Computed values

amorphous In-Ga-Zn oxide (In:Ga:Zn = 1:3:6), Ga atom (bonded to 4 O; 3.87 Å from the defect) at an O vacancy holding one H (charge -1; as H on metal; the missing O was bonded to 1 Ga and 2 Zn; nearest metals Ga at 1.8 Å, Zn at 1.9 Å, Zn at 2.5 Å, Ga at 2.9 Å and Zn at 3.4 Å) | DFT-r2SCAN (remark: not checked against measurements; a learned potential made the glass; it may ionize in a larger cell; metals trap two of the electrons, and in HSE06 such forms are almost never as stable as charge +1; without the cell's charged background, about 0.2 eV higher per unit of positive charge; with the core hole its sign may differ) | initial-state gallium 1s core-electron binding energy minus its mean value in the film without defects 0.38 eV | defect-induced initial-state shift in the Ga 1s binding energy of the same atom 0.03 eV
extra O atom at an interstitial site near the amorphous ZrO$_{2}$/amorphous Al$_{2}$O$_{3}$ interface, 4.9 Å deep in the a-Al$_{2}$O$_{3}$ layer measured from interface 1, with bonds to 2 Al and 1 O when charged +2, and to 4 Al when charged -2 | DFT-r2SCAN (remark: one site in one model; shallow levels aren't counted; includes a wider rearrangement of the stack) | stable charge state at the VBM of amorphous ZrO$_{2}$ 1 e | equilibrium defect charge in the n-type limit, E$_{F}$ = E$_{C}$ of amorphous ZrO$_{2}$ -2 e
SiH$_{4}$* → SiH$_{3}$* + H* on Ni/Si-terminated NiSi(111) with 1.3 iPr-amd per nm², 1.54 nm² cell, iPr-amd: N,N'-diisopropylacetamidinate | RPBE//rev-vdW-DF2 (remark: not checked against measurements; an adsorbed state may be short-lived) | Δ$_{r}$E for separately adsorbed species -0.85 eV
gaseous AlMe(NHtBu), name: (tert-butylamido)(methyl)aluminium | G0W0@ωB97X-D3(BJ)//ωB97X-D3(BJ) (remark: not checked against measurements) | ionization energy of occupied level 1, counted from the highest, degenerate levels grouped 7.4 eV | ionization energy of occupied level 2, counted from the highest, degenerate levels grouped 8.9 eV | ionization energy of occupied level 3, counted from the highest, degenerate levels grouped 10.5 eV | ionization energy of occupied level 4, counted from the highest, degenerate levels grouped 10.9 eV | ionization energy of occupied level 5, counted from the highest, degenerate levels grouped 11.8 eV | ionization energy of occupied level 6, counted from the highest, degenerate levels grouped 12.1 eV
Si(111), with one H on each top Si atom, after 5.2 exchanges per nm² of H for Cl, one impact of a neutral 25 eV Ar atom, incident along the normal, on a line that passes 1.16 Å from Cl 2.0 Å above the top and 1.16 Å from Si 0.1 Å below the top, slab at 0 K, depths below the host's highest atom, negative above it | r2SCAN molecular dynamics (remark: one trajectory, not a mean) | kinetic energy (KE) of the substrate atoms at a simulation time of 335.7 fs 6.68 eV | kinetic energy (KE) of the substrate atoms at a simulation time of 376 fs 5.93 eV
pristine molybdenum (110) substrate, N atom (in C4H12N2Ti; bonded to 2 C and Ti, and to Mo of the surface) of the adsorbed product of the step Ti(NMe2)3* → Ti(NMe2)2* + NMe2* (earlier: Ti(NMe2)4 dissociates at its bond to NMe2), coverage 0.89 × 10¹⁴ cm⁻² | r2SCAN ΔSCF on r2SCAN+rVV10 geometries (remark: its lab check passed, but had no case like this; the product may have lower forms) | binding energy of the N 1s photoemission line (zero at the Fermi level, calibrated using one measured line) 398.53 eV
SiH2(NHtBu)2 adsorbed on Ge(100)-(2×1), with one OH and one H on each dimer, and every OH on the same side of the row, coverage 0.39 per nm², reacted: split into SiC8H22N2O (with OH from the surface, unbound) and H (on Ge), 1 Si-H bond opened | r2SCAN+rVV10 (remark: not checked against measurements; other products may be lower) | adsorption energy of the reacted state relative to the gas-phase molecule (negative if exothermic) -1.60 eV
Mn-for-Co substitution at the coincidence-site-lattice interface of CoSi$_{2}$(111) and 3C-SiC(111), both Si-terminated, solute coverage 1 atom per 1.10 nm², 9:13 coincidence cell, 13.9° rotation, SiC strained 1.5% and 1.5% | DFT-r2SCAN (remark: this method missed its lab check; an idealized interface, with no sites tried inside the SiC) | free-surface minus interface segregation energy per solute atom (Rice-Wang, negative = embrittling), with the solute on the CoSi$_{2}$ fracture surface -0.14 eV | change in Griffith work of interfacial separation due to the solute, per unit area, solute on the CoSi$_{2}$ free surface after cleavage -0.02 J/m^2
a single Cu adatom on Al(111) with Pd in a quarter of its top layer | r2SCAN+rVV10 (remark: not checked against measurements; the adatom is metastable, as it's lower once it enters or rearranges the surface; the adatom is partly embedded, or the surface buckles under it; probably depends on the cell's size; the added element's arrangement is assumed) | lowest hopping diffusion barrier 0.485 eV
gaseous CdCl2, name: cadmium dichloride | G0W0@ωB97X-D3(BJ)//ωB97X-D3(BJ) | ionization energy of occupied level 1, counted from the highest, degenerate levels grouped 11.5 eV
bare CoSi2(111), ending in a Si-Co-Si trilayer, surface Co atom (bonded to 7 Si, and to P of the adsorbate; 0.2 Å below the adsorbate-free surface's top heavy atom) beside intact adsorbed PCl3, coverage 0.91 per nm² | RPBE ΔSCF on r2SCAN+rVV10 geometries (remark: its lab check passed, but had no case like this; its calibration, in a metal, may not carry over; at best metastable, as a reacted form is lower) | binding energy of the Co 2p3/2 photoemission line (zero at the Fermi level, calibrated using one measured line) 778.77 eV
cubic carbon [Fd$\bar{3}$m], Ir at a substitutional site, total magnetic moment 0 μB for q = +1 and 1 μB for q = 0 | DD-r2SCAN | (+1/0) thermodynamic transition level above the valence band edge 3.27 eV | (+1/0) thermodynamic transition level below the conduction band edge 2.31 eV